DFT (PBE) predicts that MgMnO2(OH)2 (C2/m) has a site magnetic moment (max.) of 2.46 μ_B, a magnetisation μ_0M of 0.00 T and an energetic preference for ferromagnetism over the lowest-lying alternative ordering of -10 meV per magnetic atom.
r2SCAN meta-GGA gives monoclinic FeGa3O6 (No. 8) a site magnetic moment (max.) of 3.60 μ_B and an energetic preference for ferromagnetism over the lowest-lying alternative ordering of -216.6 meV per magnetic atom.
r2SCAN meta-GGA predicts that hexagonal ZrV2 (No. 194) has a site magnetic moment (max.) of 1.40 μ_B, a magnetisation μ_0M of 0.23 T and an abs(P(E_F)) of 16 %.
r2SCAN+rVV10 predicts that rhombohedral V9O8Cl2 (No. 166) (remark: the magnetic order is undecided) has a site magnetic moment (max.) of 2.09 μ_B, a magnetisation μ_0M of 0.17 T and an energetic preference for ferromagnetism over the lowest-lying alternative ordering of -446 meV per magnetic atom.